First-principles data

ωB97M-V/C-PCM//B3LYP-D4 run on rupture of the Si–N linkage of Si(NH2)2F–NHSiH3 (a molecular model of silicon nitride) on reaction with the F⁻ ion in water, 2 further explicit waters, etchant at 1 mol/L, associative path (remark: this method missed its lab check; the change with temperature is unreliable; ωB97M-V's Si-N barriers are far below those from measured etch rates) finished: log10 of the Eyring rate per bond in s⁻¹ (80 °C, 1 mol/L of etchant) = 2.0
r²SCAN on r²SCAN+rVV10 geometries run on bare CoSi2(111), ending in a Si-Co-Si trilayer, C atom (bonded to 3 H and C) of intact adsorbed Pt(MeCp)Me3, coverage 0.91 per nm² finished: Bader charge of C (ground state) = 0.03 e, Bader charge of C (with the core hole, counting its charge) = -1.14 e, adsorbate's gain of Bader electrons with the core hole (which overstates the charge transfer) = 0.43
PBE0-D3(BJ)//ωB97X-D3(BJ) run on gaseous ZrI, name: zirconium monoiodide (remark: a ground state's spin is unsure) finished: vertical ionization energy = 6.55 eV
rev-vdW-DF2 run on CHNH adsorbate on Al3Ti(110), Al-terminated (remark: this method missed its lab check) finished: formation energy (against CH4(g), NH3(g) and H2(g)) = 1.23 eV
rev-vdW-DF2 run on HCl adspecies on the Si-terminated (011) surface of IrSi (cell axes b < a < c) (remark: this method missed its lab check) finished: adsorption energy (negative if bound) = -0.34 eV
r²SCAN+rVV10 run on freestanding MoS2 monolayer with adsorbed CO, coverage 0.72 per nm², intact (remark: not checked against measurements) finished: adsorption energy (negative if bound) = -0.10 eV
r2SCAN meta-GGA run on F on O's site in amorphous Ga-Zn oxide (Ga:Zn = 1:5), at an O site originally bonded to Ga at 1.82 Å, Zn at 1.94 Å, Zn at 2.07 Å, Zn at 2.11 Å, Fermi level at the conduction band minimum, against ½F2 and ½O2 (remark: a learned potential made the glass; not checked against measurements; one site in one model; the ion has left its site, so it's more like an interstitial near a neutral vacancy) finished: formation energy (charge -1) = 0.71 eV
r²SCAN+rVV10 run on cubic rocksalt (B1) Ga0.75Sc0.25N with 2.08% gadolinium substitution on the cation sublattice, stress-free, one quasi-random Ga35Sc12GdN48 cell finished: mean Bader charge of Ga = 1.71 e, mean Bader charge of Sc = 1.92 e, mean Bader charge of Gd = 1.91 e, mean Bader charge of N = -1.76 e